| Formula | Case | Method | Remark | Energy of reaction for ligand uptake [eV] |
|---|---|---|---|---|
| surface-chlorinated monoclinic HfO$_{2}$($\bar{1}$11) (Cl coverage: 9.2 atoms/nm²) | reaction Hf* + Cl* + H(Me2amd)(g) → Hf(Me2amd)* + HCl(g) (Me2amd = N,N'-dimethylacetamidinate) at a top Hf atom (originally bonded to 4 O and 3 Cl), surface area of 1.31 nm² per cell | rev-vdW-DF2//r2SCAN+rVV10 | not checked against measurements; includes the strain of a crowded layer; may include a rearrangement of the surface | -1.08 |
| LaF$_{3}$ (0001) surface | reaction La* + F* + CH4(g) → La(CH3)* + HF(g) at a top La atom (originally bonded to 9 F), surface area of 1.33 nm² per cell | rev-vdW-DF2//r2SCAN+rVV10 | not checked against measurements | 2.96 |
| α-AlF$_{3}$(01$\bar{1}$2) at the pentacoordinated surface site | reaction Al* + NH3(g) → Al(NH3)* at a top Al atom (originally bonded to 5 F), surface area of 1.92 nm² per cell | HSE06-D3(BJ)//r2SCAN+rVV10 | not checked against measurements | -2.40 |
| LaCl3(10-10) | reaction La* + CO(g) → La(CO)* at a top La atom (originally bonded to 8 Cl), 1.96 nm² cell | HSE06-D3(BJ)//r2SCAN+rVV10 | not checked against measurements | -0.49 |
| F-covered bixbyite In$_{2}$O$_{3}$(111) with 3.4 F atoms per nm² | reaction InBr2* + F* + SiBr4(g) → InBr3* + SiFBr3(g) at a top In atom (originally bonded to 3 O and 3 F), surface area of 1.78 nm² per cell | rev-vdW-DF2//r2SCAN+rVV10 | not checked against measurements; a state may be metastable | -0.86 |
| F-terminated α-Al$_{2}$O$_{3}$(0001) (15.3 F/nm²) | reaction Al(C2H5)2* + F* + Zn(C2H5)2(g) → Al(C2H5)3* + ZnF(C2H5)(g) at a top Al atom (originally bonded to 3 O and 3 F), surface area of 1.37 nm² per cell | rev-vdW-DF2//r2SCAN+rVV10 | not checked against measurements | 1.48 |
| a-HfF$_{4}$ | reaction Hf* + F* + Al(CH3)3(g) → Hf(CH3)* + AlF(CH3)2(g) at a top Hf atom (originally bonded to 6 F), surface area of 1.39 nm² per cell | rev-vdW-DF2//r2SCAN+rVV10 | not checked against measurements; one site of one small amorphous model | 0.20 |
| fluorinated wurtzite ZnO(10-10), with 11.9 F per nm² | reaction Zn(CH3COO)* + F* + CH3COOH(g) → Zn(CH3COO)2* + HF(g) at a top Zn atom (originally bonded to 4 F and 1 O), 1.34 nm² cell | rev-vdW-DF2//r2SCAN+rVV10 | not checked against measurements; the surface is metastable, as it has a lower form | -0.79 |
| F-terminated m-ZrO$_{2}$($\bar{1}$11) (18.0 F nm⁻²) | reaction Zr(C2H5)* + F* + C2H6(g) → Zr(C2H5)2* + HF(g) at a top Zr atom (originally bonded to already come out onto the surface, 6.4 Å from its site, and has 6 F), surface: rebuilt, cell area: 1.33 nm² | ωB97M-V//r2SCAN+rVV10 | not checked against measurements; includes a rearrangement of the surface; the surface has many rebuilt forms, and lower ones may exist; the surface is metastable, as it has a lower form | 2.59 |
| beta-ZrF$_{4}$ (100) | reaction ZrH3* + F* + SiH4(g) → ZrH4* + SiH3F(g) at a top Zr atom (originally bonded to 6 F), surface area of 1.54 nm² per cell | ωB97M-V//r2SCAN+rVV10 | not checked against measurements | 0.99 |
| ZnF$_{2}$ (110) surface | reaction Zn* + F* + CH4(g) → Zn(CH3)* + HF(g) at a top Zn atom (originally bonded to 5 F), surface area of 1.65 nm² per cell | rev-vdW-DF2//r2SCAN+rVV10 | not checked against measurements | 1.74 |
| CdF$_{2}$ (111) surface | reaction Cd* + F* + CH4(g) → Cd(CH3)* + HF(g) at a top Cd atom (originally bonded to 7 F), surface area of 1.50 nm² per cell | HSE06-D3(BJ)//r2SCAN+rVV10 | not checked against measurements; a state may be metastable | 1.91 |
| a-HfOF$_{2}$ | reaction HfBr2* + F* + HBr(g) → HfBr3* + HF(g) at a top Hf atom (originally bonded to 6 F), surface area of 1.39 nm² per cell | r2SCAN+rVV10 | not checked against measurements; a state may be metastable; one site of one small amorphous model | 0.39 |
| MgF2(110) | reaction Mg(CH3)* + F* + Al(CH3)3(g) → Mg(CH3)2* + AlF(CH3)2(g) at a top Mg atom (originally bonded to 5 F), 1.58 nm² cell | ωB97M-V//r2SCAN+rVV10 | not checked against measurements; a state may be metastable | 1.42 |
| delta-ZnCl$_{2}$ (100) | reaction Zn* + en(g) → Zn(en)* (en = ethylenediamine) at a top Zn atom (originally bonded to 4 Cl), surface area of 1.82 nm² per cell | ωB97M-V//r2SCAN+rVV10 | not checked against measurements | -1.39 |
| NiCl2(10-14) | reaction Ni(CH3CN)* + CH3CN(g) → Ni(CH3CN)2* at a top Ni atom (originally bonded to 5 Cl), 1.44 nm² cell | rev-vdW-DF2//r2SCAN+rVV10 | not checked against measurements; its electronic state is in doubt | 0.16 |
| beta-ZrF$_{4}$ ($\bar{1}$11) | reaction ZrCl2* + F* + SiCl4(g) → ZrCl3* + SiFCl3(g) at a top Zr atom (originally bonded to 6 F), surface area of 1.80 nm² per cell | rev-vdW-DF2//r2SCAN+rVV10 | not checked against measurements; a state may be metastable | -0.01 |
| bare rutile SnO2(110) | reaction Sn* + Htfac(g) → Sn(tfac)* + H* (on O) (tfac = trifluoroacetylacetonate) at a top Sn atom (originally bonded to 5 O), 1.29 nm² cell | r2SCAN+rVV10 | not checked against measurements; sensitive to the slab's thickness | -3.19 |
| clean rutile TiO$_{2}$(110) surface | reaction Ti* + CH3COOH(g) → Ti(CH3COO)* + H* (on O) at a top Ti atom (originally bonded to 5 O), surface area of 1.15 nm² per cell | HSE06-D3(BJ)//r2SCAN+rVV10 | not checked against measurements; sensitive to the slab's thickness | -2.24 |
| bare (010) surface of β-Ga$_{2}$O$_{3}$ | reaction Ga* + CH3COOH(g) → Ga(CH3COO)* + H* (on O) at a top Ga atom (originally bonded to 3 O), surface area of 1.37 nm² per cell | ωB97M-V//r2SCAN+rVV10 | not checked against measurements; the surface is metastable, as it has a lower form | -3.55 |